DFT results

With DFT-HSE06, we obtain for Mn on Ga's site next to interstitial Li in wurtzite GaN [P63mc] (charge +1, spin 2, about C1 symmetry, nucleus: Mn with 4 N at 1.91 to 2.13 Å and 1 Li at 2.35 Å, part of the defect and with the most spin) (remark: transition-metal guests' couplings missed their lab check; the orbital term is left out, and may be large) an A$_{iso}$(⁵⁵Mn) of -83.7 MHz and a ⁵⁵Mn anisotropic hyperfine coupling b (A∥ = a + 2b) of 20.2 MHz.